First-principles data

NTa [P6$_{3}$mc], under 8 GPa pressure
functional: CHGNet 0.3.0 (machine-learned potential)
remark: doubtful: it relaxed to a cell whose proportions differ from the given one's by over 8%
lowest Γ-point phonon frequency excluding acoustic modes (imaginary reported as negative): 57.93 cm⁻¹

ordered Na$_{0.5}$K$_{0.5}$Cl [R-3m]
functional: GGA-PBE
lowest Γ-point phonon frequency excluding acoustic modes (imaginary reported as negative): 103.0 cm⁻¹
mean electronic dielectric constant ε$_{∞}$: 2.392
directionally averaged long-wavelength refractive index: 1.547
linear birefringence (e-ray index minus o-ray index): 0.003

Mo$_{2}$NbO$_{8}$Ti [Cmm2]
functional: PET-OMat-S (machine-learned potential)
remark: doubtful: it relaxed to a cell whose proportions differ from the given one's by over 8%
lowest Γ-point phonon frequency excluding acoustic modes (imaginary reported as negative): -227.6 cm⁻¹

B$_{2}$InN$_{4}$Y [Pmmm]
functional: PET-MAD-S 1.6 (machine-learned potential)
lowest Γ-point phonon frequency excluding acoustic modes (imaginary reported as negative): -723.4 cm⁻¹

half-Heusler CoMnSb
functional: SevenNet-l3i5 (machine-learned potential)
lowest Γ-point phonon frequency excluding acoustic modes (imaginary reported as negative): 162.1 cm⁻¹

CdSiBi2 [I-42d]
functional: GGA-PBEsol
lowest Γ-point phonon frequency excluding acoustic modes (imaginary reported as negative): 11.97 cm⁻¹

HfPtSi [F-43m]
functional: GGA-PBEsol
lowest Γ-point phonon frequency excluding acoustic modes (imaginary reported as negative): 184.6 cm⁻¹
mean electronic dielectric constant ε$_{∞}$: 15.28
directionally averaged long-wavelength refractive index: 3.909
linear birefringence (e-ray index minus o-ray index): 0.000

ordered Ba$_{0.5}$Sr$_{0.5}$Si$_{2}$ [P-3m1]
functional: PET-OMat-S (machine-learned potential)
lowest Γ-point phonon frequency excluding acoustic modes (imaginary reported as negative): 85.75 cm⁻¹

ordered Zr$_{0.75}$Hf$_{0.25}$O$_{2}$ [P-43m]
functional: SevenNet-l3i5 (machine-learned potential)
lowest Γ-point phonon frequency excluding acoustic modes (imaginary reported as negative): 40.61 cm⁻¹

HfSi$_{4}$TaTi$_{2}$ [Pmm2]
functional: MACE-MPA-0 (machine-learned potential)
lowest Γ-point phonon frequency excluding acoustic modes (imaginary reported as negative): 44.54 cm⁻¹

SnP3 [R-3m]
functional: r²SCAN
lowest Γ-point phonon frequency excluding acoustic modes (imaginary reported as negative): 77.28 cm⁻¹

TiSiO4 [P2]
functional: GGA-PBEsol
lowest Γ-point phonon frequency excluding acoustic modes (imaginary reported as negative): 29.96 cm⁻¹

Hf$_{2}$IrO$_{8}$Ta [Cmm2]
functional: MACE-MPA-0 (machine-learned potential)
lowest Γ-point phonon frequency excluding acoustic modes (imaginary reported as negative): 64.96 cm⁻¹

YAl3InN5 [Imm2]
functional: MACE-MPA-0 (machine-learned potential)
lowest Γ-point phonon frequency excluding acoustic modes (imaginary reported as negative): -233.7 cm⁻¹

HfSeSi [P4/nmm], -1% (001) biaxial strain
functional: PET-OMat-S (machine-learned potential)
remark: doubtful: it relaxed to a cell whose proportions differ from the given one's by over 8%
lowest Γ-point phonon frequency excluding acoustic modes (imaginary reported as negative): 79.81 cm⁻¹

ordered Cd$_{0.5}$Hg$_{0.5}$Se$_{0.5}$Te$_{0.5}$ [P3m1]
functional: MACE-MPA-0 (machine-learned potential)
lowest Γ-point phonon frequency excluding acoustic modes (imaginary reported as negative): 26.01 cm⁻¹